Within GGA-PBEsol, the (110) facet of full-Heusler LiPd2Ge (8.5 Å thick) is found to have a vacuum work function of 4.29 eV. Within LDA, the (010) facet of titanium monosilicide (Cmmm) (16.4 Å thick) is found to have a vacuum work function of 3.84 eV. The (010) surface of Ag2CuSn (P21/m) (7.0 Å film) was studied in GGA-PBE, where its vacuum work function equals 4.38 eV. A thin film exposing the (0001) face of niobium disilicide (~9 Å thick, outermost Nb replaced by V) was studied in GGA-PBEsol, where its vacuum work function equals 4.19 eV. The (10-10) surface of Pt2B (P63/mmc) (5.1 Å film) was studied in GGA-PBE, where its vacuum work function equals 5.62 eV. Within PBEsol+U, the (100) surface of TiIrO4 (Cmmm) (12.8 Å film) is found to have a vacuum work function of 5.91 eV. Within r²SCAN, the (010) surface of CoPtSi2 (Pmc21) (11.8 Å film) is found to have a vacuum work function of 4.72 eV. The (001) surface of rock-salt ScN (Fm-3m) (17.9 Å film) was studied in GGA-PBEsol, where its vacuum work function equals 3.60 eV.